r²SCAN gives Al1 As1 Si2 in #122 a shear modulus of 48 GPa and a Young's modulus of 120 GPa.
r²SCAN+rVV10 gives Ca1 La2 Te4 in #166 a shear modulus of 13 GPa and a Young's modulus of 34 GPa.